We ran r²SCAN on CuCrTiS₄ (P2/m) and found that its mean atomic volume is 16.9 Å^3/atom.

When Fe₃RhPt₄ (Pmma) is calculated with r²SCAN, the mean atomic volume is 14.1 Å^3/atom.